Simulation summary

Calculations on Na2Ge2O5 (P21/c) with HSE06 yield a cell volume per atom of 14 Å^3/atom.